Calculated properties

HSE06 ΔSCF on r2SCAN geometries gives an O atom (neighbours Zn at 1.90 Å (which has 4 O), Zn at 1.97 Å (4 O), Zn at 1.99 Å (4 O), In at 2.17 Å (5 O); 2.78 Å from the defect) at an O vacancy holding one H (charge -1; as H on metal; the missing O was bonded to 1 In, 1 Ga and 1 Zn; nearest metals Zn at 1.7 Å, Ga at 1.7 Å, In at 2.3 Å, In at 2.8 Å and Zn at 3.2 Å) in a-InGaZnO (In:Ga:Zn = 2:1:3) (remark: not checked against measurements; a learned potential made the glass; it may ionize in a larger cell; metals trap two of the electrons, and in HSE06 such forms are almost never as stable as charge +1; without the cell's charged background, about 0.2 eV higher per unit of positive charge) an O 1s core-level binding energy shift relative to the O average in the defect-free film of -0.48 eV. HSE06 ΔSCF on r2SCAN geometries gives Ga on Si's site next to interstitial Na in alpha-quartz SiO2 (P3221) (charge 0, atom: Na with 6 O at 2.16 to 2.69 Å, part of the defect) (remark: such values missed their lab check, which had only other elements) a Na 1s XPS chemical shift vs. interstitial Na (q = +1) of -1.26 eV.